First-principles data

DFT (r2SCAN) gives Nb<sub>2</sub>ZrTiO<sub>8</sub> (I4/mmm) (remark: doubtful) a density of states within about 0.4 eV of the Fermi level of 0.555 states/eV per atom and a spin polarisation near the Fermi level of 18.80 %. DFT-PBEsol gives the (100) facet of ordered W<sub>0.4</sub>Mo<sub>0.6</sub> (C2/m) (t<sub>film</sub> = 6.4 Å) a mean distance to the nearest neighbour of 2.601 Å, a distance between the film's outermost nuclei of 4.836 Å and a shortest distance between two atoms of 2.556 Å. PBE+D3(BJ) gives SnSSe (C2/m) a volume of 24 Å³/atom. DFT-PBEsol predicts that the (10-10) surface of hcp Pb (P63/mmc) (14.9 Å film) has a surface energy of 0.4 J/m2. Measurements on Pb (fcc, Fm-3m) find a mean surface energy of 0.56 J/m². DFT-PBE predicts that ZrMoSi (Fmmm) has a density of states within about 0.4 eV of the Fermi level of 0.738 states/eV per atom. DFT-PBE gives the (100) facet of PtPdGeSi (Pmn2<sub>1</sub>) (t<sub>film</sub> = 3.6 Å) a mean distance to the nearest neighbour of 2.441 Å, a distance between the film's outermost nuclei of 2.933 Å and a shortest distance between two atoms of 2.397 Å. DFT (LDA) predicts that a (010) film of CaF<sub>2</sub> (roughly 8 angstroms thick) has a calculated smallest direct gap of 5.482 eV. DFT-PBE predicts that the (101) facet of α-cristobalite-like CO<sub>2</sub> (P4<sub>1</sub>2<sub>1</sub>2) (t<sub>film</sub> = 9.9 Å) has a calculated band gap of 4.7 eV. PW91 gives InAlO<sub>3</sub> (C2/m) an electron effective mass of 0.23 m_e. revTPSS gives YSc<sub>2</sub>Al<sub>2</sub>N<sub>5</sub> (C2/m) a hole mass (harmonic mean over directions) of 0.415 m_e. DFT (LDA) predicts that Ti<sub>3</sub>VO<sub>8</sub> (C222) has a largest spin moment on one atom of 0.745 μB. DFT-PBEsol gives Hf<sub>3</sub>TiSi<sub>2</sub>Ge<sub>2</sub> (Fmmm) a mean distance from Hf to its 12 nearest neighbours of 2.910 Å. HSE06@PBE predicts that Au<sub>2</sub>O<sub>3</sub> (Fdd2) has a calculated smallest direct gap of 2.780 eV. r2SCAN+D3(BJ)-ATM predicts that S substituting for N in Mg2SnSiN4 (I-4) (1 in 20) (remark: doubtful: it includes the strain energy of another functional's geometry) has a substitution energy of 2.2 eV. DFT-PBE predicts that the (10-10) facet of Fe2P-type Pt<sub>2</sub>Ge (P-62m) (t<sub>film</sub> = 11.7 Å) has a work function of 5.1 eV. DFT-PBEsol gives HfPdAl (F-43m) a volume of 19 Å³/atom.